{"formula": "TlScSn2Br8", "sg": "#2", "xc": "r2SCAN+rVV10", "mean Bader charge (Tl) [e]": 0.72, "mean Bader charge (Sc) [e]": 1.91, "mean Bader charge (Sn) [e]": 1.21, "mean Bader charge (Br) [e]": -0.63}
{"formula": "Pt2Ag2Au3", "sg": "#12", "xc": "r²SCAN", "states at Fermi level with spin-orbit coupling [per eV per atom]": 0.39}